With SevenNet-l3i5 (machine-learned potential), we obtain for SrAuP (P-6m2) a G_VRH of 19.43 GPa, an E_Hill of 52.48 GPa, a C11 of 108.5 GPa, a C12 of 69.17 GPa, a C13 of 30.81 GPa and a C33 of 74.53 GPa. With PET-OMat-S (machine-learned potential), we obtain for Cu₂SiSe₃ (No. 44) a G_VRH of 27.27 GPa, an E_Hill of 71.65 GPa, a polycrystalline Poisson's ratio ν (Hill average) of 0.314, a longitudinal acoustic velocity (polycrystalline average) of 4.447 km s⁻¹, a transverse elastic wave velocity in the polycrystal of 2.316 km s⁻¹ and a Debye temperature (elastic) of 278.1 K. Calculations on Cr2MoFe (R-3m) with MACE-MPA-0 (machine-learned potential) yield a G_VRH of 97.64 GPa, an E_Hill of 254.5 GPa, a polycrystalline Poisson's ratio ν (Hill average) of 0.303, a longitudinal acoustic velocity (polycrystalline average) of 6.508 km s⁻¹, a transverse elastic wave velocity in the polycrystal of 3.458 km s⁻¹ and a Debye temperature (elastic) of 489.2 K. Calculations on CdZn₆S₇ (No. 160) with PET-OMat-S (machine-learned potential) yield a G_VRH of 30.51 GPa, an E_Hill of 79.35 GPa, a C11 of 113.3 GPa, a C12 of 44.27 GPa, a C13 of 38.47 GPa and a C33 of 127.8 GPa. Calculations on CaZrSn2O7 (C2) with rigid-ion Morse (force field) yield a G_VRH of 23.70 GPa, an E_Hill of 66.42 GPa, a polycrystalline Poisson's ratio ν (Hill average) of 0.402, a longitudinal acoustic velocity (polycrystalline average) of 5.522 km s⁻¹, a transverse elastic wave velocity in the polycrystal of 2.240 km s⁻¹ and a Debye temperature (elastic) of 303.8 K. Calculations on RhAl3 (Pm-3n) with PET-OMat-S (machine-learned potential) yield a G_VRH of 84.31 GPa, an E_Hill of 209.9 GPa, an E − E(P63/mmc) of 40.24 meV per atom, a polycrystalline Poisson's ratio ν (Hill average) of 0.245, a longitudinal acoustic velocity (polycrystalline average) of 6.951 km s⁻¹ and a transverse elastic wave velocity in the polycrystal of 4.040 km s⁻¹. With PET-OMAD-S+D3(BJ) (machine-learned potential), we obtain for CaMgSe₂ (No. 123) a G_VRH of 39.74 GPa, an E_Hill of 98.39 GPa, a C11 of 113.6 GPa, a C12 of 51.59 GPa, a C13 of 22.49 GPa and a C33 of 142.6 GPa. With MACE-MPA-0 (machine-learned potential), we obtain for LaAgSi (No. 119) a G_VRH of 29.51 GPa, an E_Hill of 78.08 GPa, a C11 of 109.1 GPa, a C12 of 52.19 GPa, a C13 of 54.46 GPa and a C33 of 121.8 GPa. Calculations on NaYPoTe (No. 166) with PET-MAD-S 1.6+D3(BJ) (machine-learned potential) yield a G_VRH of 20.77 GPa, an E_Hill of 51.18 GPa, a C11 of 69.13 GPa, a C12 of 17.97 GPa, a C13 of 17.85 GPa and a C33 of 46.10 GPa. Calculations on In₃Al₃P₅As (No. 8) with PET-OMat-S (machine-learned potential) yield a G_VRH of 36.57 GPa, an E_Hill of 92.86 GPa, a polycrystalline Poisson's ratio ν (Hill average) of 0.270, a Vickers hardness (empirical model) of 5.522 GPa, a longitudinal acoustic velocity (polycrystalline average) of 5.529 km s⁻¹ and a transverse elastic wave velocity in the polycrystal of 3.105 km s⁻¹. With PET-OMAD-S (machine-learned potential), we obtain for Sc₂AlN₃ (No. 12) a G_VRH of 159.4 GPa, an E_Hill of 382.0 GPa, a polycrystalline Poisson's ratio ν (Hill average) of 0.198, a longitudinal acoustic velocity (polycrystalline average) of 9.940 km s⁻¹, a transverse elastic wave velocity in the polycrystal of 6.099 km s⁻¹ and a Debye temperature (elastic) of 922.3 K. Calculations on Ti₄RuCu₃ (No. 99) with MACE-MPA-0 (machine-learned potential) yield a G_VRH of 51.11 GPa, an E_Hill of 137.1 GPa, a C11 of 249.6 GPa, a C12 of 65.18 GPa, a C13 of 122.4 GPa and a C33 of 174.9 GPa. With PET-OMAD-S (machine-learned potential), we obtain for MoRh₂Al₃ (No. 123) a G_VRH of 84.95 GPa, an E_Hill of 221.6 GPa, a C11 of 275.0 GPa, a C12 of 168.8 GPa, a C13 of 138.5 GPa and a C33 of 259.4 GPa. With GGA-PBEsol, we obtain for ordered CsLaZn₀.₅Cd₀.₅S₃ (No. 38) a G_VRH of 10.76 GPa, an E_Hill of 28.28 GPa, a polycrystalline Poisson's ratio ν (Hill average) of 0.314, a longitudinal acoustic velocity (polycrystalline average) of 3.040 km s⁻¹ and a transverse elastic wave velocity in the polycrystal of 1.583 km s⁻¹. With PET-OMAD-S (machine-learned potential), we obtain for Hf₄SiC₂P (No. 187) a G_VRH of 109.3 GPa, an E_Hill of 270.7 GPa, a C11 of 274.9 GPa, a C12 of 102.0 GPa, a C13 of 120.3 GPa and a C33 of 324.3 GPa. Calculations on BaSr₂Ga₃Sn₃H₃ (No. 146) with MACE-MPA-0 (machine-learned potential) yield a G_VRH of 25.86 GPa, an E_Hill of 63.24 GPa, a C11 of 90.96 GPa, a C12 of 26.23 GPa, a C13 of 21.15 GPa and a C33 of 44.71 GPa.